Computed values

## Co<sub>2</sub>NiPtSi<sub>4</sub> (Pm), -1% (001) biaxial strain
GFN1-xTB (tight binding) results
remark: doubtful: it relaxed to a cell whose proportions differ from the given one's by over 8%
volume: 14 Å³/atom

## CdO (cadmium oxide), free-standing 2D crystal
HSE06 results
remark: doubtful: the step to a band edge, which was taken from another method's bands, may not hold here
ionization energy: 5.3 eV